First-principles data

We ran r²SCAN on an O atom (bonded to 3 Ga; 3.44 Å from the defect) at interstitial H (charge -1; as a hydroxyl; nearest metals Ga at 2.4 Å, Ga at 2.4 Å, Ga at 2.9 Å, Ga at 3.3 Å and Ga at 3.4 Å) in am-Ga2O3 (remark: such values missed their lab check; a learned potential made the glass; metals trap two of the electrons; includes a lasting rearrangement of the glass) and found that its ¹⁷O C_Q is 5.58 MHz and its EFG asymmetry parameter η is 0.63.
When the reaction Se-Se + HBr → Se-Br + H-Se of one molecule with one Se-Se bond in GeSe2 in non-crystalline form (bond length 2.35 Å at one typical site, Se under attack bonded to 1 Se and 1 Ge, leaving Se to 1 Se and 1 Ge, inclined 91° to the bond) is calculated with r2SCAN+rVV10 (remark: this method missed its lab check on reaction energies; a learned potential made the glass; includes a lasting rearrangement of the glass), the energy of the product minus that of the free molecule plus the empty glass is 0.18 eV.
We ran PBEsol ΔSCF on r2SCAN+rVV10 geometries on a surface Hf atom (bonded to 5 O, and to F of the adsorbate; 0.9 Å below the adsorbate-free surface's top heavy atom) beside intact adsorbed CHF3 on pristine (001) facet of m-HfO2 (adsorption density 0.95 nm⁻²) (remark: its lab check passed, but had no case like this; the surface is metastable, as it has a lower form; a bond of the surface opens; less sure for a transition metal in a compound) and found that its Hf 4f7/2 binding energy shift relative to the substrate peak is -0.06 eV.
When Li_i–Sn_Ge in Ge (at the measured lattice, charge +1, C2v symmetry, local vibrational mode: the 3rd highest of 3) is calculated with RPBE, the harmonic frequency calculated in the 64-atom host supercell with one k-point is 347 cm⁻¹.
We ran RPBE//r2SCAN+rVV10 on the reaction O-ZnEt* + O → O-ZnO* + Et (ligand's substitution by a radical; following O-H* + ZnEt2 → O-ZnEt* + C2H6; the grafted Zn is bonded to one O and one OH of the surface) on hydroxylated wurtzite ZnO(0001) (5.6 bridging OH nm⁻²) (A = 1.08 nm² per surface cell) (remark: not checked against measurements; charge probably enters the slab's conduction band, so it's sensitive to the k-mesh and method; its electronic state is in doubt; no saddle was found; other bonds change too; the polar slab has an unscreened field; the surface has already gained unpaired spins) and found that its activation barrier relative to the adsorbed state is 0.18 eV and its overall activation energy, largest rise from any state to a later one, with desorption included is 0.18 eV.
We ran r²SCAN on an O atom (bonded to 2 In and 1 Ga; 2.55 Å from the defect) at an O vacancy holding one H (charge -1; as H on metal; the missing O was bonded to 3 In; nearest metals In at 1.7 Å, In at 1.7 Å, In at 2.2 Å, Zn at 3.1 Å and Zn at 3.3 Å) in amorphous InGaZnO4 of low density (4.75 g/cm³) (remark: such values missed their lab check; a learned potential made the glass; it may ionize in a larger cell; metals trap two of the electrons, and in HSE06 such forms are almost never as stable as charge +1) and found that its ¹⁷O C_Q is 4.07 MHz and its EFG asymmetry parameter η is 0.27.
We ran PBEsol on HSE06 geometries on a Mn_Si center in sinoite (Si2N2O) (charge 0, spin 3/2, about C1 symmetry, nucleus: N with 2 Si at 1.71 to 1.72 Å and 1 Mn at 1.82 Å, 1.82 Å from the atom with the most spin) and found that its isotropic part of the nitrogen-14 hyperfine tensor is -3.16 MHz, its ¹⁴N anisotropic hyperfine constant b (A∥ = a + 2b) is -1.15 MHz, its ¹⁴N quadrupole coupling constant e²qQ/h is -2.12 MHz and its Voronoi spin population of the atom is 0.066 electrons.
When a Cu_Ga center in gallium arsenide (GaAs) (overall spin moment 2 μB when the defect charge is 0, 1 μB when it is -1) is calculated with HISS, the offset ΔQ of the potential energy curve minima for charge states 0 and -1 is 1.88 amu^½ Å and the ΔR_max between charge states 0 and -1 is 0.07 Å.
When the reaction Ti(CH2)* → Ti* + CH2* on Si/Ti-terminated C54-TiSi2(131) (axes a < b < c) is calculated with r2SCAN+rVV10//rev-vdW-DF2 (remark: the same calculation in rev-vdW-DF2 missed its lab check), the activation energy (Ea) relative to the adsorbed reactant state is 0.62 eV.
When F on O's site next to Sr on Hf's site in HfZrO4 (space group Pc) (an ordered alloy, in its lowest form at each charge) is calculated with HSE (remark: unreliable, as a carrier is only weakly bound; not checked against measurements), the change in defect formation energy at -1.5% volumetric strain under hydrostatic deformation, charge state -3, Fermi level at the VBM is 325 meV, the change in defect formation energy at +1.5% volumetric strain under hydrostatic deformation, charge state -3, Fermi level at the VBM is -319 meV, the change in defect formation energy at -2% biaxial strain in the (001) plane for charge state -3, with the Fermi level at the VBM is 248 meV, the change in defect formation energy at +2% biaxial strain in the (001) plane for charge state -3, with the Fermi level at the VBM is -318 meV, the formation energy relative to the unstrained crystal at -1% strain under [100] uniaxial stress, charge -3, Fermi energy at the valence band edge is -3 meV and the formation energy relative to the unstrained crystal at +1% strain under [100] uniaxial stress, charge -3, Fermi energy at the valence band edge is -7 meV.
When a free-standing (101) film of 6 cation layers cut from rutile (P42/mnm) GeO2 (2×1 cell, with 2 × (O replaced by NH) on each face per 46 Å² cell) is calculated with r2SCAN+rVV10 (remark: not checked against measurements), the mean bond distance from surface NH to its 2 neighbouring cations is 1.81 Å, the Bader group charge averaged over surface NH species with 2-fold cation coordination is -1.02 e, the mean bond distance from surface NH to its 3 neighbouring cations is 1.95 Å, the Bader group charge averaged over surface NH species with 3-fold cation coordination is -1.02 e, the mean cation–O bond length for 2-coordinate O at the surface is 1.76 Å and the Bader partial charge averaged over surface oxygen atoms bridging 2 cations is -1.26 e.
When attack by H2F3⁻(aq) on the SiON model cluster Si(OSiH3)3-NHSiH3 with rupture of the Si–N bond (3 additional explicit water molecules, 1 M etchant, associative mechanism) is calculated with PBE0-D3(BJ)/SMD//B3LYP-D4 (remark: this method missed its lab check; the change with temperature is unreliable; ωB97M-V's Si-N barriers are far below those from measured etch rates), the base-10 logarithm of the per-bond Eyring rate in s⁻¹ at 80 °C and an etchant concentration of 1 mol L⁻¹ is 2.1.